Simulation summary

We ran r2SCAN meta-GGA on a Mo-on-Ta substitution in NbTaY₂O₈ (space group Cm, #8) (1 of 4 replaced) and found that its substitutional energy is 4.11 eV. When a Zn-on-Pt substitution in CuAu-type PtNi (1 of 16 replaced) is calculated with DFT (PBEsol), the substitutional energy is -0.51 eV. We ran MS-B86bl on Au substituting for Pd in PdAg5 (space group Cmmm) (1 in 6) (remark: doubtful: it includes the strain energy of another functional's geometry) and found that its substitutional energy is 0.03 eV. When a Ga-on-Al substitution (next to 6 Ni) in AlCuNiZr (space group P-3m1, #164) (1 of 8 replaced) is calculated with PET-OMAD-S (machine-learned potential), the substitutional energy is 0.10 eV. We ran DFT (PBEsol) on an Al-on-Zn substitution (site 2 of 3) in Zn₉Mg₂Ca (space group C2/m, #12) (1 of 27 replaced) and found that its substitutional energy is 0.23 eV. When a Cs-on-Ba substitution (6-fold site) in Ba₃SeO₆ (space group R-3, #148) (1 of 9 replaced) is calculated with PBEsol+D3(BJ) (remark: doubtful: it includes the strain energy of another functional's geometry), the substitutional energy is 4.75 eV. We ran GAM on As substituting for Si (site 2 of 4) in SnSi2 (space group P2/m) (1 in 16) (remark: doubtful: it includes the strain energy of another functional's geometry) and found that its substitutional energy is 0.17 eV. We ran DFT (PBEsol) on Mn substituting for Cu in CuAl2O4 (space group I41/amd) (1 in 4) and found that its substitutional energy is -2.21 eV.